compound  space group  case  method  result
trigonal Ga5AlAs6  P3m1  under biaxial strain of +1.2% in the (0001) plane  PW91  hole conductivity effective mass (directional harmonic mean) 0.082 m_0
Sn3S4Se2  -  nanosheet  HSE06@PBE  ionization potential (IP) 6.62 eV